{"formula": "Sr4Fe4O11", "sg": "Cmmm", "case": "element: F", "xc": "the filling of voids (the only filling that fitted)", "F atoms taken up per formula unit": 1}